Simulation summary

BeCd2O3 [Imm2] by hybrid DFT (HSE06) => calculated energy band gap 1.9 eV
HfTiN2O [I4mm] by DFT (r2SCAN) => ε(0) 23